Within PBEsol, Cd2MgO5Zn2 in F222 is found to have an onset of strong absorption (10 per μm) of 2.109 eV, a reflectance at 589 nm of 14.46 %, a refractive index at 589 nm of 2.094, an extinction coefficient at 589 nm of 0.468, a refractive index at 193 nm of 2.009 and an extinction coefficient at 193 nm of 0.593.
Within TPSSh, SeTe7Zn8 in Pmm2 is found to have an onset of strong absorption (10 per μm) of 3.066 eV, a reflectance at 589 nm of 25.59 %, a refractive index at 589 nm of 3.047 and a refractive index at 193 nm of 1.797.
Experiment gives unstrained CuGaSe2 (chalcopyrite, I-42d) a refractive index of 2.8. chalcopyrite copper gallium diselenide (ε_biax = +0.8% in the (110) plane) was studied in PBEsol, where its onset of strong absorption (10 per μm) equals 1.454 eV, its reflectance at 589 nm equals 33.16 %, its refractive index at 589 nm equals 3.078, its extinction coefficient at 589 nm equals 1.338, its refractive index at 193 nm equals 2.036 and its extinction coefficient at 193 nm equals 2.100.
Within r2SCAN, AcLi2NaP2 in P-3m1 (-1.6% uniaxial strain parallel to [0001]) is found to have an onset of strong absorption (10 per μm) of 1.860 eV, a reflectance at 589 nm of 31.84 %, a refractive index at 589 nm of 3.427, an extinction coefficient at 589 nm of 0.718, a refractive index at 193 nm of 1.451 and an extinction coefficient at 193 nm of 2.476.
chalcopyrite magnesium silicon arsenide ([100]–[001] shear strain: +2.25%) was studied in r2SCAN, where its onset of strong absorption (10 per μm) equals 2.599 eV, its reflectance at 589 nm equals 31.37 %, its refractive index at 589 nm equals 3.546, its extinction coefficient at 589 nm equals 0.012, its refractive index at 193 nm equals 1.620 and its extinction coefficient at 193 nm equals 2.451.
Within GW (G0W0@r2SCAN), N8Si5Sn in Pm ([010]–[001] shear strain: +4.5%) is found to have an onset of strong absorption (10 per μm) of 6.125 eV, a reflectance at 589 nm of 10.74 %, a refractive index at 589 nm of 1.975, an extinction coefficient at 589 nm of 0.000, a refractive index at 193 nm of 2.371 and an extinction coefficient at 193 nm of 0.208.
KNaRbSb in P6_3mc was studied in PBEsol, where its onset of strong absorption (10 per μm) equals 1.664 eV, its reflectance at 589 nm equals 38.63 %, its refractive index at 589 nm equals 2.927, its extinction coefficient at 589 nm equals 1.912, its refractive index at 193 nm equals 0.871 and its extinction coefficient at 193 nm equals 0.878.
Within r2SCANh, MgBi2O6 in P42/mnm (-1% biaxial strain in the (001) plane) is found to have an onset of strong absorption (10 per μm) of 2.758 eV, a reflectance at 589 nm of 18.41 %, a refractive index at 589 nm of 2.460, an extinction coefficient at 589 nm of 0.299, a refractive index at 193 nm of 1.925 and an extinction coefficient at 193 nm of 0.782.
cubic lanthanum gallate was studied in mBEEF, where its onset of strong absorption (10 per μm) equals 4.323 eV, its reflectance at 589 nm equals 14.21 %, its refractive index at 589 nm equals 2.210, its extinction coefficient at 589 nm equals 0.000, its refractive index at 193 nm equals 2.673 and its extinction coefficient at 193 nm equals 0.748.
O2S2Sr2Zr in I4/mmm was studied in r2SCAN, where its onset of strong absorption (10 per μm) equals 3.458 eV, its reflectance at 589 nm equals 17.11 %, its refractive index at 589 nm equals 2.411, its extinction coefficient at 589 nm equals 0.000, its refractive index at 193 nm equals 2.762 and its extinction coefficient at 193 nm equals 1.255.
In the lab, unstrained SiC (6H, P63mc) shows a refractive index of 2.72. Within PBEsol, 8H-silicon carbide ([11-20]–[1-100] shear strain: +3.6%) is found to have an onset of strong absorption (10 per μm) of 4.475 eV, a reflectance at 589 nm of 22.95 %, a refractive index at 589 nm of 2.839, an extinction coefficient at 589 nm of 0.000, a refractive index at 193 nm of 3.929 and an extinction coefficient at 193 nm of 2.137.
Within PBE0, As2Ba3OZn in P4/mmm is found to have an onset of strong absorption (10 per μm) of 2.760 eV, a reflectance at 589 nm of 19.22 %, a refractive index at 589 nm of 2.549, an extinction coefficient at 589 nm of 0.166, a refractive index at 193 nm of 1.947 and an extinction coefficient at 193 nm of 1.701.
Within GW (G0W0@PBE), AgCuF2S2Sr2 in P-4m2 is found to have an onset of strong absorption (10 per μm) of 3.865 eV, a reflectance at 589 nm of 16.49 %, a refractive index at 589 nm of 2.368, an extinction coefficient at 589 nm of 0.010, a refractive index at 193 nm of 2.107 and an extinction coefficient at 193 nm of 1.466.
YScO3 (yttrium scandate) in Pnma (+1.5% uniaxial strain parallel to [100]) was studied in PBEsol, where its onset of strong absorption (10 per μm) equals 4.803 eV, its reflectance at 589 nm equals 15.21 %, its refractive index at 589 nm equals 2.278, its extinction coefficient at 589 nm equals 0.000, its refractive index at 193 nm equals 2.560 and its extinction coefficient at 193 nm equals 1.204.
Al2Ru in I4/mmm was studied in TASK (remark: doubtful: so small a gap may close between the k-points), where its onset of strong absorption (10 per μm) equals 1.667 eV, its reflectance at 589 nm equals 40.31 %, its refractive index at 589 nm equals 4.367, its extinction coefficient at 589 nm equals 0.678, its refractive index at 193 nm equals 2.193 and its extinction coefficient at 193 nm equals 2.466.
Cu2SO3 in P21/c was studied in mBJ, where its onset of strong absorption (10 per μm) equals 2.729 eV, its reflectance at 589 nm equals 15.99 %, its refractive index at 589 nm equals 2.332, its extinction coefficient at 589 nm equals 0.016, its refractive index at 193 nm equals 1.523 and its extinction coefficient at 193 nm equals 0.377.